Calculated properties

At the r²SCAN+rVV10 level, Si2Cl6 adsorbed on a full inhibitor layer of butanethiol (bound by BuSH → C4H9S* + ½ H2; 6.1 per nm²), less one molecule per cell, on bare W(110) (1.48 nm² cell) (remark: the reference layer relaxed to a lower form) shows a shortest distance from the molecule's Cl to an inhibitor's C of 3.32 Å, a height of the precursor Si atom above the topmost heavy atom of the undisturbed layer of 1.5 Å and a net Bader charge of the adsorbed molecule of 0.01 e.